Computed values

| Formula | System | Functional | Remark | Principal ²⁷Al hyperfine value (smallest in size) [MHz] | Principal ²⁷Al hyperfine value (middle in size) [MHz] | Principal ²⁷Al hyperfine value (largest in size) [MHz] |
|---|---|---|---|---|---|---|
| 2H-AlN | (Be_Al–Mg_Al) defect complex, charge 0, spin 1, about C1 symmetry, nucleus: Al with 4 N at 1.83 to 1.89 Å, 1.89 Å from the atom with the most spin | HSE | the isotropic part lacks core polarization | -12.6 | -13.6 | -13.8 |